First-principles data

Si–F bond cleavage in Si(OH)2F-F by OH⁻ in aqueous solution, explicit solvation by 3 further H2O, 1 mol dm⁻³ etchant, by an associative mechanism / PBE0-D3(BJ)/SMD//B3LYP-D4 (remark: this method missed its lab check; the change with temperature is unreliable) / log10 of the Eyring rate per bond in s⁻¹ (80 °C, 1 mol/L of etchant): 4.3
quartz (SiO2) in P3_221, mercury substitutional on silicon, M_tot = 1 μ_B at q = -1, M_tot = 0 μ_B at q = -2, metastable state at q = -2 / DFT (r2SCAN) (remark: this method missed its lab check) / transition level above valence band (-1/-2): 3.34 eV / transition level below conduction band (-1/-2): 3.26 eV
NiAl in Pm-3m, vacancy-mediated sodium diffusion, substituting for Ni, as a complex with a vacant Ni site / DFT (r2SCAN) (remark: not checked against measurements; an upper bound; activation energies built on it missed their lab check) / migration barrier (in all three dimensions): 2.88 eV / top of the highest hop in which the guest moves (above the lowest guest-vacancy pair): 1.20 eV
a free-standing (100) film of 8 cation layers cut from monoclinic (P21/c) ZrO2, bare / r2SCAN+rVV10 (remark: not checked against measurements) / mean bond length in cation layer 1 (counted from the surface, mean of both faces): 2.086 Å / mean bond length in cation layer 2 (counted from the surface, mean of both faces): 2.139 Å / mean bond length in cation layer 3 (counted from the surface, mean of both faces): 2.144 Å / mean bond length in cation layer 4 (counted from the surface, mean of both faces): 2.143 Å
gas-phase dissociative ionization e⁻ + Zn(allyl)Me → ZnMe⁺ + allyl + 2 e⁻ / ωB97M-V//ωB97X-D3(BJ) (remark: not checked against measurements) / thermochemical threshold energy at 0 K: 9.70 eV
C40 NbSi2 / PBEsol + Boltzmann transport (remark: the same calculation in r2SCAN missed its lab check) / electron mean free path at 295 K, as ρλ over the phonon-limited resistivity (along a): 4.85 nm / electron mean free path at 295 K, as ρλ over the phonon-limited resistivity (along c): 8.54 nm / current-weighted electron mean free path at 295 K (along a): 5.61 nm / current-weighted electron mean free path at 295 K (along c): 11.3 nm
dissociation of adsorbed Mo(acac)3 into adsorbed Mo(acac)2 and adsorbed acac on Mo(110), acac: acetylacetonate / RPBE//rev-vdW-DF2 (remark: the barrier may be too low, as DFT didn't follow the whole path; an earlier saddle may be higher) / activation barrier from the adsorbed reactant: 1.58 eV / energy of the transition state relative to the gas-phase reactant: -0.41 eV
polar orthorhombic (Pca21) Hf0.5Zr0.5O2 with Al on 12.5% of the cation sites, Ti on 6.25% of the cation sites and compensating vacancies on 3.12% of the O sites, stress-free, one quasi-random Hf13Zr13Al4Ti2O62 cell / r2SCAN+rVV10 (remark: a more distorted form of the stress-free polar phase is lower) / effective coordination number of Ti: 4.8 / mean bond length of Ti: 1.939 Å / effective coordination number of O: 3.0 / mean bond length of O: 2.064 Å
atomic H adsorbed on Ru(0001) precovered with 1.9 dmbd per nm², 1.59 nm² cell, dmbd: 2,3-dimethylbutadiene / optB88-vdW//rev-vdW-DF2 (remark: the same calculation in rev-vdW-DF2 missed its lab check on clean surfaces) / formation energy (against H2(g)): -0.47 eV
amorphous Ga-Zn oxide (Ga:Zn = 5:1), Ga atom (bonded to 4 O; 3.32 Å from the defect) at an O vacancy holding one H (charge -1; as H on metal; the missing O was bonded to 3 Ga; nearest metals Ga at 1.5 Å, Ga at 1.7 Å, Ga at 1.9 Å, Ga at 3.3 Å and Ga at 3.5 Å) / DFT (r2SCAN) (remark: not checked against measurements; a learned potential made the glass; metals trap two of the electrons, and in HSE06 such forms are almost never as stable as charge +1; without the cell's charged background, about 0.2 eV higher per unit of positive charge; with the core hole its sign may differ) / initial-state Ga 1s binding-energy shift (relative to its element's mean in the defect-free film): -0.14 eV / initial-state Ga 1s binding-energy shift (relative to the same atom without the defect): -0.29 eV
cubic Y2O3 in Ia-3, Al on Y's site next to Si on Y's site, charge -1, C1 symmetry, local vibrational mode: the 3rd highest of 5 found about its light atoms, mainly a stretch of O-Al / DFT (r2SCAN) (remark: the structure may be metastable in r2SCAN) / share of the mode's kinetic energy (on an O 1.82 Å from the defect's Al): 0.50 / share of the mode's kinetic energy (on the defect's Al): 0.13 / share of the mode's kinetic energy (on a nearby O, the higher in share of 2 such): 0.06 / share of the mode's kinetic energy (on a nearby O, the lower in share of 2 such): 0.06
reaction Al(CH3CH(CH2)CH3)(acac)* → Al(CH3CH(CH2)CH3)* + acac* on Al-terminated RuAl(100), acac: acetylacetonate / harmonic transition-state theory on optB88-vdW//rev-vdW-DF2 (remark: the same calculation in rev-vdW-DF2 missed its lab check on barriers; DFT didn't follow the whole path) / log10 of the forward rate constant in s⁻¹ (200 °C): -8.6 / log10 of the forward rate constant in s⁻¹ (300 °C): -4.5 / log10 of the forward rate constant in s⁻¹ (400 °C): -1.6 / log10 of the backward rate constant in s⁻¹ (300 °C, per site at unit coverages): 12.3